Task: estimate the B3LYP result for Ca2SnSiO6 [C2/m, #12] (remark: doubtful: the cell and its end members may not have kept one structure).
Answer: ΔH_mix relative to CaSnO3 (Cmcm) and CaSiO3 (Cmcm) 47.29 meV per atom